First-principles data

Q: What does HSE06 (partly with r²SCAN force constants) + T-matrix and Boltzmann transport give for $\mathrm{Rh_{Si}}$ in 3C-SiC (charge state +1, free-carrier scattering neglected, defect concentration 1 × 10²⁰ cm⁻³) (remark: the same calculation in r2SCAN missed its lab check on dopants that give free carriers; the defect's scattering is probably a little low; may not be converged in the phonon mesh; from a small supercell, whose images affect the defect strongly)?
A: The phonon thermal conductivity at room temperature with defect-induced force-constant changes but no mass difference is 378 W/mK.